DFT results

Crystal & Case & Theory & Remark & Result \\
\hline
ZrCl4 precursor or reactant on an unpassivated β-Si3N4(0001) surface & coverage 0.67 × 10¹⁴ cm⁻², molecular state & r2SCAN+rVV10 & the surface is metastable, as it has a lower form & closest bonding distance of adsorbate Zr to surface N 2.25 Å; closest bonding distance of adsorbate Cl to surface Si 2.08 Å; largest change in Zr-Cl bond length on adsorption 0.405 Å \\
ZrCp(NMe2)3 adsorbed on bare TiN(100) & coverage 0.86 per nm², intact & r2SCAN+rVV10 & - & closest bonding distance of adsorbate Zr to surface N 2.39 Å; closest bonding distance of adsorbate N to surface Ti 2.26 Å; largest change in Zr-N bond length on adsorption 0.266 Å; largest change in Zr-C bond length on adsorption 0.102 Å; largest change in C-N bond length on adsorption 0.025 Å \\